Calculated properties

InTeI [P21/c] by r2SCAN+rVV10 => magnetization M 0.0 μB/atom
monoclinic double perovskite Sr₂YNbO₆, interstitial chlorine atom by the study of a defect (r2SCAN, against HSE06's band edges) => formation energy of the defect with the Fermi level at mid-gap, under growth conditions that favour it 4.24 eV, mid-gap formation enthalpy ΔH_f of the Cl interstitial (Δμ_Cl = 0 relative to the element) 2.68 eV
ilmenite-type ZnMnO₃ by r2SCAN => enthalpy of formation -1.9 eV per atom
trigonal Cs₄LaH₂S₂ [P3̄m1, no. 164] by r2SCAN => magnetization M 0.0 μB/atom
tetragonal TlBaBiTeO₆ [P4/nmm, no. 129] by G0W0 from r2SCAN (with r2SCAN's spin-orbit coupling added) => smallest direct bandgap in single-shot GW (G₀W₀) with spin–orbit effects 3.35 eV, calculated difference between the direct and fundamental band gaps (G0W0+SOC) 0.53 eV
hexagonal NbCrSi [P6̄2m, no. 189] by r2SCAN => shear elastic modulus 113 GPa, Young's modulus E 279 GPa
orthorhombic Ca₃CuAu₆Ge₄ [Imm2, no. 44] by r2SCAN => B_0 87 GPa
hexagonal KPt₃Ga₂(202̄1) surface [P6/mmm, no. 191] by r2SCAN => work function Φ 3.8 eV